When trigonal Al2CrTi3C2 (P3m1, No. 156) is calculated with r2SCAN+SOC, the average DOS within approximately ±0.4 eV of the Fermi level is 0.468 states/eV per atom.
When the (101) surface of Zn2GeTe4 (I-42m) (21.3 Å film) is calculated with WC (remark: doubtful: it includes the strain energy of another functional's geometry), the surface energy σ is 0.3 J/m².